Calculated properties

Q: What does r²SCAN give for monoclinic Mg2ZnGa (P21/m)?
A: The maximum ρλ over the transport axes is 21.5 ×10⁻¹⁶ Ω m².

Task: estimate the r²SCAN result for tetragonal Pt5SiSb (P4/mmm).
Answer: maximum ρλ over the transport axes 20.5 ×10⁻¹⁶ Ω m²

Task: estimate the r2SCAN+rVV10 result for VTe3 (Cmcm).
Answer: maximum ρλ over the transport axes 103 ×10⁻¹⁶ Ω m²

Task: estimate the r²SCAN result for monoclinic YCrOSe2 (C2/m).
Answer: maximum ρλ over the transport axes 793 ×10⁻¹⁶ Ω m²

Task: estimate the r²SCAN result for rhombohedral SrNi4Sb2 (R-3m).
Answer: maximum ρλ over the transport axes 138 ×10⁻¹⁶ Ω m²

Task: estimate the r²SCAN result for Y3Ni8Al (R3m).
Answer: maximum ρλ over the transport axes 23.4 ×10⁻¹⁶ Ω m²

Task: estimate the r²SCAN result for monoclinic Y4Zn2In5 (P2/m).
Answer: maximum ρλ over the transport axes 31.9 ×10⁻¹⁶ Ω m²

Task: estimate the r2SCAN+rVV10 result for monoclinic Sr2GaBr (P21/m).
Answer: maximum ρλ over the transport axes 567 ×10⁻¹⁶ Ω m²

Task: estimate the r²SCAN result for tetragonal Ca2MgZn3Sn4 (P-4m2).
Answer: maximum ρλ over the transport axes 144 ×10⁻¹⁶ Ω m²

Q: What does r²SCAN give for orthorhombic LaMg6In6 (Immm)?
A: The maximum ρλ over the transport axes is 25.0 ×10⁻¹⁶ Ω m².

Q: What does r²SCAN give for monoclinic ScPt2 (C2/m)?
A: The maximum ρλ over the transport axes is 17.5 ×10⁻¹⁶ Ω m².

Q: What does r²SCAN give for orthorhombic MgGaSn2 (Cmmm)?
A: The maximum ρλ over the transport axes is 9.57 ×10⁻¹⁶ Ω m².

Task: estimate the r2SCAN+rVV10 result for orthorhombic La2SbSe5 (Pbam).
Answer: maximum ρλ over the transport axes 175 ×10⁻¹⁶ Ω m²

Task: estimate the r²SCAN result for tetragonal Y2AuSi2 (P4/mbm).
Answer: maximum ρλ over the transport axes 19.4 ×10⁻¹⁶ Ω m²

Q: What does r²SCAN give for orthorhombic Pd2PtAl2 (Cmc21)?
A: The maximum ρλ over the transport axes is 18.5 ×10⁻¹⁶ Ω m².

Task: estimate the r²SCAN result for tetragonal Y2RuInC (P4/mmm).
Answer: maximum ρλ over the transport axes 17.1 ×10⁻¹⁶ Ω m²